DFT results

DD-r2SCAN gives N on Si's site next to interstitial C in diamond cubic Si (Fd-3m) (in its lowest form at each charge) a trap level Et − Ev (0/-) of 0.95 eV, a pressure dependence of the (0/-1) level above EV, d(ET − EV)/dP of -15 meV/GPa and a pressure coefficient of EC − ε(0/-1) of -2 meV/GPa.
r2SCAN with HSE06 band edges predicts that zinc-site antimony in ZnSe (remark: the host's gap may be too narrow) has a trap level Et − Ev (2+/+) of 0.34 eV, a trap depth Ec − Et (2+/+) of 2.08 eV, a trap level Et − Ev (+/0) of 1.82 eV and a trap depth Ec − Et (+/0) of 0.60 eV.
DD-PBE0 on r2SCAN geometries predicts that an Mo atom dissolved interstitially in amorphous Al2O3 (mean over cells' lowest sites) (remark: not checked against measurements; a learned potential made the glass; this method may prefer other sites) has a trap level Et − Ev (3+/2+) of 4.62 eV and a trap level Et − Ev (2+/0) of 5.26 eV.
r2SCAN+rVV10+SOC gives an extra Ti atom on the surface of free-standing pentagonal monolayer PdSe2 (remark: an unsure charge correction; such values missed their lab check) a trap level Et − Ev (-/2-) of 2.19 eV, a trap depth Ec − Et (-/2-) of -0.58 eV and a (-1/-2) charge transition level relative to the vacuum level of -3.42 eV.